First-principles data

crystal, space group, system, theory, remark, result
W2Pt4Ni3, C2/m, -, DFT-PBEsol, -, D(E) averaged from about 0.4 eV below to about 0.4 eV above E_F 0.562 states/eV per atom
wurtzite InAs, P63mc, "Si substituting for In, 1 in 18", DFT-PBEsol, doubtful, substitution energy E_sub 0.85 eV
Pd5Ni, R32, "(10-10) surface, 8.1 Å film", r2SCAN+rVV10, -, net magnetic moment μ 0.48 μB per atom
rhombohedral Li2TlAsI6 (11-20) surface, R-3, 10.8 Å film, MS0, -, valence band maximum below the vacuum level 6.29 eV
Sc3CAs, Cmcm, "neutral C vacancy, 30-atom cell, from the pure elements", PET-OMat-S (machine-learned potential), -, formation energy E_f 1.46 eV
orthorhombic CaAuIn2 (001) surface, Cmcm, 11.3 Å film, DFT-r2SCAN, -, mean NN distance 2.919 angstrom; slab thickness d between the centres of the outermost atoms 10.86 angstrom; minimum atomic pair distance r_min 2.809 angstrom
triclinic RbCN5O2, P1, "Ba replacing Rb, 1 in 4", AM05, -, total spin moment m_s of the cell 0.999 μB; maximum spin magnetic moment on a single atom 0.197 μB
hexagonal Co3Si, P6_3/mmc, "Ag replacing Si, 1 in 6", DFT-HSE06, "doubtful: the cells may be in different spin or electronic states, so their differences needn't come from the stated change", D(E) averaged from about 0.4 eV below to about 0.4 eV above E_F 0.305 states/eV per atom
orthorhombic Sr2Pb, Pnma, -, DFT-HSE06, doubtful: it includes the strain energy of another functional's geometry, formation energy -0.64 eV per atom
V2CoNi2Si4, P3m1, -, DFT-r2SCAN, -, D(E) averaged from about 0.4 eV below to about 0.4 eV above E_F 0.487 states/eV per atom; spin polarization around the Fermi energy 28.19 %; maximum spin magnetic moment on a single atom 0.742 μB
Ru2NiCuAl2, P4mm, "neutral Ni-on-Cu antisite, 24-atom cell, from the pure elements", rVV10, doubtful: it includes the strain energy of another functional's geometry, formation energy E_f -0.18 eV
InGaAl2N4, Amm2, "neutral Ga vacancy, 32-atom cell", DFT-r2SCAN, -, total spin moment m_s of the cell 3 μB; maximum spin magnetic moment on a single atom 0.592 μB
rhombohedral La8P3Se5, R-3m, "neutral vacancy on the Se sublattice (site 2 of 3), 32-atom cell, from the pure elements", DFT-r2SCAN, -, formation energy E_f 5.17 eV
trigonal Mg2MnBr6, P-31m, -, evGW0@r2SCAN, -, calculated energy gap 5.91 eV
cubic CaZnSn (110) surface, F-43m, 11.7 Å film, r2SCAN+D3(BJ)-ATM, -, E_vac − E_F 3.57 eV
CaAlF6, Fm-3m, -, DFT-r2SCAN, -, lattice parameter a 8.079 angstrom; volumetric mass density 2.281 g/cm^3; mean NN distance 1.848 angstrom; minimum atomic pair distance r_min 1.791 angstrom